With PBEsol, we obtain for YMgIn [P-62m] a smallest principal value of the phonon-limited resistivity tensor at 300 K of 22.77 μΩ-cm, a resistivity anisotropy ρ_max/ρ_min of 2.83, an electron-phonon resistivity at 77 K in the Ziman approximation of 7.19 μΩ-cm, a phonon-limited TCR at 300 K of 0.353 % per K, an electron mean free time in the Drude model at 300 K of 44.0 fs and an unscreened plasma energy ħω_p calculated with the PBEsol functional of 1.67 eV.
With DD-RSH-CAM with spin-orbit coupling, we obtain for Ca2SnO4 [Pbam] a calculated DD-RSH-CAM minimum direct gap minus fundamental gap of 0.20 eV.
With AMSET without the carriers' screening of phonons (r2SCAN's bands fitted to HSE06's, with spin-orbit coupling), we obtain for Li5BiS4 [Immm] a relative contribution of polar optical phonons to electron scattering in the pure crystal at 900 K of 95 %, a ratio of the maximum n-type power factor along the best axis to the worst-axis power factor at the same carrier concentration (AMSET, 900 K) of 14.9, an n-type PF_max at 900 K (AMSET, best axis) of 8.1 μW/(cm K²), an n-type electrical conductivity from AMSET at a carrier density of 10¹⁹ cm⁻³ and T = 900 K of 3 S/cm and a μn from AMSET at 900 K and 10¹⁹ electrons/cm³ of 2 cm²/Vs.
With r2SCAN, we obtain for Gd4Te7 [P-42m] a shear modulus of 32 GPa and a Young's modulus (Y) of 80 GPa.
Calculations on AgC3N4H2 [Pna2_1] with an optimally tuned hybrid with spin-orbit coupling yield a calculated VBM–CBM gap of 4.2 eV.
Calculations on Cd2ZnO3 [Imm2] with HSE06 yield a net magnetic moment μ of 0.0 μ_B/atom.
Calculations on Pd3P [Pnma] with r2SCAN yield a calculated density of 9.92 g cm⁻³, a formation energy with respect to competing phases of -52 meV per atom, an atomization energy per atom of 4.43 eV/atom and a density of states at the Fermi level of 0.32 per eV per atom. Measurements on Pd3P (Pnma) find a density of 10.275 g/cm³ (x-ray).
With r2SCAN+rVV10, we obtain for Na3ErI6 [C2] (remark: without LO-TO splitting) a maximum zone-center phonon frequency (no LO-TO splitting) of 169 cm⁻¹.
With perturbation theory (r2SCAN), we obtain for chalcopyrite BeSnP2 an electronic dielectric constant supplied to AMSET of 9.8.
Calculations on gamma-TiAl [P4/mmm] with r2SCAN yield a shear modulus of 76 GPa and a Young's modulus (Y) of 187 GPa. As measured, TiAl (γ, P4/mmm) has a shear modulus of 70.1 GPa and a Young's modulus of 175 GPa.
Calculations on a HfMoZn4(211) slab [F-43m] with r2SCAN yield a surface energy per unit area of 2.0 J m⁻².
With r2SCAN0, we obtain for Ba2GeO4 [I4/mmm] a formation energy of -2.6 eV/atom.